{"compound": "Ti3AlN2", "space_group": "P63/mmc", "method": "HSE", "electronic DOS in a window of about ±0.4 eV centered on the Fermi energy [states/eV per atom]": 0.359}
{"compound": "Ti2FeIr", "space_group": "Fm-3m, No. 225", "method": "PBEsol+DMFT", "calculated VBM–CBM gap [eV]": 0.00}